{"formula": "amorphous HfO2 surface with 6.7 OH per nm², after dissociative adsorption Mo(cht)(CO)3 → Mo(cht)(CO)2* + CO", "case": "H2 adsorbed, 1.19 nm² cell, gas at 10 Pa", "xc": "transition-state theory on HSE06-D3(BJ)//r2SCAN+rVV10", "remark": "not checked against measurements; one patch of a glass that a learned potential made; the precursor's own reaction is doubtful; the reference surface relaxed to a lower form", "log10 of the equilibrium fractional coverage of the molecular (non-dissociated) precursor state at 250 °C, ignoring its reactions": -7.8}
{"formula": "bare TiN(100)", "case": "(1,3-cyclohexadiene)(p-cymene)ruthenium adsorbed on a full inhibitor layer of bis(dimethylamino)dimethylsilane (bound by SiMe2(NMe2)2 → SiC4H12N* + C2H6N*; 1.1 per nm²), 1.78 nm² cell, gas at 10 Pa", "xc": "transition-state theory on r2SCAN+rVV10", "remark": "not checked against measurements; with estimated vibrations", "log10 of the equilibrium fractional coverage of the molecular (non-dissociated) precursor state at 250 °C, ignoring its reactions": -7.8}
{"formula": "non-crystalline SiO2 with 4.1 surface OH groups per square nanometer", "case": "(cyclopentadienyl)tris(dimethylamido)hafnium adsorbed on a full inhibitor layer of octylphosphonic acid (bound by OctPO3H2 + OH* → PC8H18O3* + H2O; 4.1 per nm²), less one molecule per cell,, 1.45 nm² cell, gas at 10 Pa", "xc": "transition-state theory on optB88-vdW//r2SCAN+rVV10", "remark": "not checked against measurements; one patch of a glass that a learned potential made; the reference layer relaxed to a lower form; the slab has a lower form; with estimated vibrations", "log10 of the equilibrium fractional coverage of the molecular (non-dissociated) precursor state at 250 °C, ignoring its reactions": -4.8}
{"formula": "bare W(110)", "case": "pentakis(dimethylamido)tantalum adsorbed on a full inhibitor layer of butanethiol (bound by BuSH → C4H9S* + ½ H2; 6.1 per nm²), less one molecule per cell,, 1.48 nm² cell, gas at 10 Pa", "xc": "transition-state theory on rev-vdW-DF2//r2SCAN+rVV10", "remark": "not checked against measurements; the reference layer relaxed to a lower form; with estimated vibrations", "log10 of the equilibrium fractional coverage of the molecular (non-dissociated) precursor state at 250 °C, ignoring its reactions": -11.0}